compound & space group & case & theory & remark & surface energy σ [J/m2] \\
\hline
Sc2ZrO & P63/mmc & (10-10) surface, 13.6 Å film & r²SCAN & - & 1.72 \\
Ti5AlPb2 & I4/mcm & (101) facet, 6.9 Å thick & r2SCAN+SOC & doubtful: it includes the strain energy of another functional's geometry & 1.63 \\
Ca2MgS3 & P-3m1 & (11-20) facet, 9.7 Å thick & HSE & - & 0.92 \\
Mg2PdAl & P6_3/mmc & (0001) facet, 8.6 Å thick & r2SCAN+SOC & doubtful: it includes the strain energy of another functional's geometry & 0.85 \\
Ag2HgGeS2Se2 & Fmm2 & (110) surface, 14.4 Å film & optPBE-vdW & doubtful: it includes the strain energy of another functional's geometry & 0.49 \\
CoCu & R-3m & (11-20) facet, 7.4 Å thick & r2SCAN+rVV10 & - & 2.53 \\
HgSn3SbAs & P21/m & (001) surface, 8.9 Å film & BEEF-vdW & doubtful: it includes the strain energy of another functional's geometry & 0.23 \\
CdZn4O5 & I-4 & (100) facet, 14.7 Å thick & MACE-MPA-0 (machine-learned potential) & - & 1.27 \\